When ZrBaAs<sub>2</sub>O<sub>8</sub> (P-3m1, trigonal) is calculated with r²SCAN, the softest optical mode frequency at q = 0 (negative if unstable) is -60.81 cm^-1.